Computed values

HSE06 predicts that a (100) slab of monoclinic hafnium oxide (space group No. 14) (15.1 Å thick layer) has a mean nearest-neighbour (NN) spacing of 2.046 Å, a height difference between the highest and lowest nuclei in the film of 14.32 Å and a shortest interatomic distance d_min of 1.949 Å.

r²SCAN+D3(BJ) gives an isolated sheet of monoclinic OsKOBr4 (space group No. 12) (1 layer thick) a mean nearest-neighbour (NN) spacing of 2.435 Å, a thickness between the outermost atoms of 3.590 Å, a unit-cell edge length a of 3.672 Å and a b lattice parameter of 7.725 Å.